Calculated properties

| crystal | space group | functional | average electron effective mass [mₑ] |
|---|---|---|---|
| IrSbTe | P2_13 | r²SCAN | 1.10 |